DFT-r2SCAN run on In3AlN4 (Cm) finished: smallest first-neighbour distance of nitrogen = 1.909 Å, largest N–ligand distance in the first coordination shell = 2.223 Å
PBE+D3(BJ) run on monoclinic AlB₇N₈ (Cm, no. 8) finished: smallest first-neighbour distance of nitrogen = 1.392 Å, largest N–ligand distance in the first coordination shell = 1.514 Å
DFT-PBEsol run on monoclinic GeSn₂N₄ (P2₁/m, no. 11) finished: smallest first-neighbour distance of nitrogen = 1.832 Å, largest N–ligand distance in the first coordination shell = 2.061 Å
DFT-r2SCAN run on rhombohedral HfZr₂Nb₂N₅ (R3m, no. 160), (0001)-plane biaxial strain: -0.8% (remark: doubtful: the k-mesh, or the interpolation on it, may be too coarse) finished: smallest first-neighbour distance of nitrogen = 2.214 Å, largest N–ligand distance in the first coordination shell = 2.301 Å